Computed values

GGA-PBEsol gives CuPdAsS [P4/nmm, tetragonal] (remark: without LO-TO splitting) a highest optical phonon frequency at Γ of 350 cm^-1.
r²SCAN predicts that ordered GaAs$_{0.5}$Sb$_{0.5}$ [P3m1, trigonal] (remark: without LO-TO splitting) has a highest optical phonon frequency at Γ of 256 cm^-1.
r²SCAN predicts that AlTi$_{4}$Ge [I422, tetragonal] (remark: without LO-TO splitting) has a highest optical phonon frequency at Γ of 423 cm^-1.
vdW-DF3-opt1 gives Xe [P6$_{3}$/mmc, hexagonal] (remark: without LO-TO splitting) a highest optical phonon frequency at Γ of 50 cm^-1.